Calculated properties

Within r2SCAN+U, BaCoSe₂O₆ (#15) is found to have a formation energy from the elements of -1.6 eV/atom.

Within r²SCAN, Pd₂Ni₃ (#166) is found to have a formation energy from the elements of 0.1 eV/atom.

Within r²SCAN, CsYCu2P2 (P-3m1) is found to have a formation energy from the elements of -0.8 eV/atom.

Within r²SCAN, EuNi5 (P6/mmm) is found to have a formation energy from the elements of -0.1 eV/atom.

When GeO2 (phase not stated) is measured, the formation enthalpy is -535 kJ/mol, or -1.85 eV/atom. GeO₂ (#70) was studied in r²SCAN, where its formation energy from the elements equals -1.7 eV/atom.

ZrCoTlSe₃ (#11) was studied in r2SCAN+rVV10, where its formation energy from the elements equals -1.0 eV/atom.

Y2NiCu2 (C2/m) was studied in r²SCAN, where its formation energy from the elements equals -0.3 eV/atom.

Within r²SCAN, AlPd₆Fe₃ (#11) is found to have a formation energy from the elements of -0.3 eV/atom.

NbIBr₃ (#71) was studied in r2SCAN+rVV10, where its formation energy from the elements equals -0.9 eV/atom.

EuRu2Si2 (I4/mmm) was studied in r²SCAN, where its formation energy from the elements equals -0.8 eV/atom.

Within r2SCAN+U, TcUCr₂O₈ (#65) is found to have a formation energy from the elements of -2.5 eV/atom.

Within r²SCAN, PdNb₂Ta₈ (#12) is found to have a formation energy from the elements of -0.1 eV/atom.

URhPO (P4/nmm) was studied in r²SCAN, where its formation energy from the elements equals -2.0 eV/atom.

LaRh2B (P6222) was studied in r²SCAN, where its formation energy from the elements equals -0.7 eV/atom.

PdHf₆C₄ (#63) was studied in r²SCAN, where its formation energy from the elements equals -1.0 eV/atom.

Sr2RhIr3 (R-3m) was studied in r²SCAN, where its formation energy from the elements equals -0.3 eV/atom.